{"formula": "Ge₈Se₇S", "sg": "P1̄", "case": "orbitals: Ge S Se", "xc": "r²SCAN+rVV10", "calculated electronic band gap of an unsupported layer [eV]": 1.69}